formula	space group	theory	remark	result
V-Ru-Pt compound VRuPt2	P4/mmm	r2SCAN+rVV10	doubtful	electronic DOS in a window of about ±0.2 eV centered on the Fermi energy 0.714 states/eV per atom; average electron speed at the Fermi level 4.674 10⁵ m/s; spin polarization around the Fermi energy 30.93 %; maximum atom-resolved spin moment 1.155 μ_B
AuAg4In3	P-6m2	r2SCAN	doubtful	electronic DOS in a window of about ±0.2 eV centered on the Fermi energy 0.345 states/eV per atom
Fe4Ag5	I4/mmm	HSE06	doubtful: it relaxed to a cell whose proportions differ from the given one's by over 8%	electronic DOS in a window of about ±0.2 eV centered on the Fermi energy 0.381 states/eV per atom; spin polarization around the Fermi energy -33.97 %; maximum atom-resolved spin moment 3.305 μ_B
Li-Au-Cu compound Li5AuCu4	Cmmm	MS-B86bl	-	electronic DOS in a window of about ±0.2 eV centered on the Fermi energy 0.292 states/eV per atom
V-Pt compound V7Pt	Im-3m	r2SCAN	-	electronic DOS in a window of about ±0.2 eV centered on the Fermi energy 0.928 states/eV per atom
Sr-Zn-Ga compound SrZn3Ga	I4mm	HSE12	-	electronic DOS in a window of about ±0.2 eV centered on the Fermi energy 0.362 states/eV per atom
HfAuAl	P63/mmc	LDA	-	electronic DOS in a window of about ±0.2 eV centered on the Fermi energy 0.756 states/eV per atom
InAlBAs3	P3m1	PBEsol	-	electronic DOS in a window of about ±0.2 eV centered on the Fermi energy 0.055 states/eV per atom; Hill shear modulus 36.25 GPa; Young's modulus (Voigt–Reuss–Hill average) 93.34 GPa; single-crystal elastic constant C11 112.3 GPa; single-crystal elastic constant C12 46.30 GPa; single-crystal elastic constant C13 43.13 GPa